1. LiMgPtSi (F-43m): isotropic Eliashberg theory in PBEsol superconducting critical temperature T_c from the isotropic Eliashberg equations 1.0 K
2. Ti5Tc2Zn (P4/mmm): isotropic Eliashberg theory in PBEsol superconducting critical temperature T_c from the isotropic Eliashberg equations 5.2 K
3. TaMoN (P4/nmm): isotropic Eliashberg theory in PBEsol superconducting critical temperature T_c from the isotropic Eliashberg equations 0.3 K
4. PdCdSb (F-43m): isotropic Eliashberg theory in PBEsol superconducting critical temperature T_c from the isotropic Eliashberg equations 0.0 K